DFT results

Q: What does HSE give for a Si dangling bond (backed by two Si and one Ge) near the interface of SiO2 on Si0.5Ge0.5(001) strained to Si (0.8 Å into the Si0.5Ge0.5 from interface 2, total charge 0, reaction: Si• + HCl → Si-Cl + H) (remark: one path at one site in one model; not checked against measurements)?
A: The reaction energy for infinitely separated reactants and products is 1.26 eV.

Task: estimate the r²SCAN result for a Si dangling bond (backed by two Si and one O) near the interface of SiO2 on Si(001) under 1.5% biaxial compression (0.7 Å into the Si from interface 2, total charge 0, reaction: Si• + H2 → Si-H + H) (remark: one path at one site in one model; the same calculation in HSE06 missed its lab check).
Answer: reaction energy for infinitely separated reactants and products 1.34 eV